Computed values

Task: estimate the GGA-PBE result for CsLaRu4Ge4 [P4/mmm].
Answer: volume per atom 22.7 A^3/atom